With HSE06@PBE, we obtain for TeBr (No. 12) (applied [010]–[100] shear of +2.25%) a computed E$_{gap}$ of 1.39 eV. With hybrid DFT (HSE06), we obtain for NpNaKCl$_{6}$ (No. 8) a computed E$_{gap}$ of 3.60 eV. Calculations on Hg$_{2}$Zn$_{3}$MgTe$_{6}$ (No. 5) with TASK yield a computed E$_{gap}$ of 1.72 eV. With hybrid DFT (HSE06), we obtain for InB$_{3}$N$_{4}$ (No. 8) a computed E$_{gap}$ of 1.44 eV.